| Crystal | Space group | Functional | Remark | Computed band gap [eV] | observed |
|---|---|---|---|---|---|
| Pb2ScF7 | Immm, orthorhombic | HSE06 | - | 5.20 | - |
| KAsO2 | Ama2, orthorhombic | HSE06 | - | 5.22 | - |
| defect chalcopyrite CdAl2S4 | I-4, tetragonal | HSE06 | - | 3.94 | band gap = 4.2 eV (tetragonal, approximate) |
| (HF)4(ClF) | Cm, monoclinic | HSE06 | - | 5.46 | - |
| AgLuS2 | R-3m, rhombohedral | r²SCAN+rVV10 | - | 2.37 | - |
| LiBH4 | P3m1 | PBE | - | 5.99 | - |
| SmO(OH) | P21, monoclinic | HSE06 | 4f levels left out | 5.48 | - |
| NbICl4 | I4 | HSE06 | - | 3.39 | - |
| LaBeGeH | P3m1, trigonal | HSE06 | - | 0.94 | - |
| Sr3SnS4 | R3m, rhombohedral | an optimally tuned hybrid with spin-orbit coupling | - | 1.71 | - |
| TlCuZrSe3 | Cmcm, orthorhombic | r2SCAN | - | 0.54 | - |
| TlAuCl4 | C2/c, monoclinic | HSE06 | - | 2.33 | - |